{"compound": "tetragonal V2MnFe", "space_group": "P4/mmm", "method": "DFT-r2SCAN", "net moment [μB/atom]": 0.24}
{"compound": "rhombohedral Rb4LaNp3S8", "space_group": "R-3m", "method": "r²SCAN+rVV10", "net moment [μB/atom]": 0.75}
{"compound": "monoclinic (O2)Zn2F6", "space_group": "P2/c", "method": "r²SCAN+rVV10", "net moment [μB/atom]": 0.00}
{"compound": "Y2CoIr3P4", "space_group": "P-4m2", "method": "DFT-r2SCAN", "net moment [μB/atom]": 0.00}
{"compound": "tetragonal TiMnRu2", "space_group": "P4/mmm", "method": "DFT-r2SCAN", "net moment [μB/atom]": 0.82}
{"compound": "BaCu(TeO3)2", "space_group": "C2/c", "method": "DFT-r2SCAN", "net moment [μB/atom]": 0.00}
{"compound": "monoclinic NpTaO5", "space_group": "C2/c", "method": "DFT-r2SCAN", "net moment [μB/atom]": 0.00}
{"compound": "tetragonal Ti2Pd2In", "space_group": "P4/mbm", "method": "DFT-r2SCAN", "net moment [μB/atom]": 0.03}